Simulation summary

When an O atom (bonded to 2 In and 1 Zn at 1.92 to 2.08 Å) in amorphous InGaZnO4 of low density (5.53 g/cm³) (defect-free, quenched sample 4) is calculated with r²SCAN with semicore states (remark: such values missed their lab check; a learned potential made the glass), the ¹⁷O C_Q is -4.58 MHz.